Task: estimate the r²SCAN with HSE06 band edges result for a Si vacancy in tetragonal SiS2 (space group I-42d) (remark: further charges may be stable).
Answer: zero phonon line (hole capture at charge -1) 2.62 eV, relaxation energy (hole capture at charge -1) 1.37 eV, mean phonon energy (hole capture at charge -1) 23 meV, lower bound on the Huang Rhys factor (hole capture at charge -1) 58.6, classical barrier to nonradiative capture (hole capture at charge -1) 0.28 eV and emission peak if radiative (hole capture at charge -1) 1.25 eV